Computed values

formula; theory; remark; ΔE‡ for passage through the sheet, relative to the landing site [eV]
lone aluminum atom on a free-standing one-layer 1H-NbS2 membrane with one vacant S column (two S atoms missing); r2SCAN+rVV10 on rev-vdW-DF2 geometries; "not checked against measurements; noisy, as this method makes the sheet falsely magnetic"; 1.94
single Sb atom on freestanding 1T-PtSe2 monolayer with two Se vacancies at nearest sites on opposite faces; HSE06+rVV10 on r2SCAN+rVV10 geometries; "not checked against measurements; leaving the opening costs more"; 1.83
one Fe atom on free-standing pristine monolayer InSe; r2SCAN+rVV10; "not checked against measurements; may not be converged; a trap on the path costs more to leave; assumes that the spin changes freely"; 0.33
Ag adatom on freestanding h-BN monolayer with a B vacancy, biaxially stretched by 6%; HSE06+rVV10 on r2SCAN+rVV10 geometries; "not checked against measurements; leaving the opening costs more"; 0.62